DFT results

- triclinic NbWI2Cl4 [P-1, #2]: r2SCAN+U+rVV10 theoretical band gap Eg 0.60 eV
- monoclinic AgBI4 [Cc, #9]: r2SCAN+rVV10 theoretical band gap Eg 2.76 eV
- monoclinic rubidium platinum bromide (RbPt2Br5) [C2/c, #15]: HSE06 theoretical band gap Eg 2.08 eV
- monoclinic cesium copper fluoride (CsCuF3) [C2/c, #15]: HSE06 theoretical band gap Eg 4.91 eV
- trigonal TbHfN2F [P3m1, #156]: r2SCAN (remark: 4f levels left out) theoretical band gap Eg 3.43 eV
- trigonal Li2TeI6 [P-31m, #162]: DD-RSH-CAM with spin-orbit coupling theoretical band gap Eg 2.21 eV
- cubic vanadium hydride (V4H7) [P-43m, #215]: r2SCAN theoretical band gap Eg 0.00 eV
- trigonal copper scandium telluride (CuScTe2) [P3m1, #156]: HSE06 theoretical band gap Eg 0.87 eV
- orthorhombic EuPtTlSn intermetallic [Cmc2_1, #36]: r2SCAN theoretical band gap Eg 0.00 eV
- Fe2Cr2O3F6 [R-3c]: r2SCAN+U theoretical band gap Eg 2.46 eV
- monoclinic Na2SrP4O12 [C2, #5]: HSE06 theoretical band gap Eg 7.09 eV
- orthorhombic barium lutetium zinc oxide (BaLu2ZnO5) [Immm, #71]: r2SCANh theoretical band gap Eg 3.64 eV